First-principles data

K2TiN2 (potassium titanium nitride) (P-3m1, no. 164) by PET-MAD-S 1.6 (machine-learned potential) → C11 140.8 GPa, C12 32.58 GPa, C13 0.16 GPa, C33 0.78 GPa, C44 0.26 GPa
TaTe2 (P63/mmc) by DFT (LDA) → near-Fermi-level density of states (DOS, window half-width ≈ 0.4 eV) 0.632 states/eV per atom